[LDA] Ga2 Ir1 (P-62m): D(E) averaged from about 0.4 eV below to about 0.4 eV above E_F = 0.327 states/eV per atom
[optB86b-vdW] Cu2 Ni2 Ru1(11-20) (R-3m), 8.9 Å film (remark: doubtful: it includes the strain energy of another functional's geometry): surface formation energy = 2.47 J/m²
[PBEsol] Ag1 Al2 Co1(100) (I-4m2), 5.5 Å film: D(E) averaged from about 0.2 eV below to about 0.2 eV above E_F = 0.681 states/eV per atom
[HSE06] Ni4 Rh1(110) (I4/m), 11.9 Å film (remark: doubtful: the cells may be in different spin or electronic states, so their differences needn't come from the stated change): net spin moment = 0.93 μ_B/atom
[AM05] hexagonal Mn₃Ga (remark: not the ground state): D(E) averaged from about 0.4 eV below to about 0.4 eV above E_F = 1.201 states/eV per atom, DOS spin polarization near E_F = -12.04 %, largest single-site spin moment (m_max) = 3.046 μB [measured: ordered moment 2.4 μB (D0_19, for Mn)]
[MACE-MPA-0 (machine-learned potential)] Ag1 Al1 Ge1 S4 (I-4), neutral Al vacancy (V_Al), 35-atom cell, from the pure elements: energy of formation = 5.28 eV
[r²SCAN+D3(BJ)] Fr1 Te2 V1(001) (C2/c), 11.3 Å film: net spin moment = 0.50 μ_B/atom
[HSE06] zirconium triselenide (P2₁/m), Fe substituting for Zr (Fe_Zr), 1 in 8: calculated max. energy gap near E_F = 0.491 eV, calculated ε(lowest unoccupied) − ε(highest occupied) = 0.491 eV, total magnetic moment per cell = 4 μB, largest single-site spin moment (m_max) = 3.667 μB [measured: undoped ZrSe3 (ZrSe3 type, P21/m): optical gap 1.2 eV (optical absorption)]
[HSE06] In1 La2 Rh2(100) (P4/mbm), 3.8 Å film: calculated band gap = 0.00 eV
[PET-MAD-S 1.6 (machine-learned potential)] Ca3 Zn1(100) (Pnma), 3.9 Å film: surface formation energy = 0.61 J/m²
[HISS] Au5Ag6Ga (Immm), (001) surface, 6.0 Å film (remark: doubtful): work function Φ = 4.48 eV
[PBEsol] Ag1 Ba1 Si1 (P2₁3): formation energy per atom = -0.34 eV atom⁻¹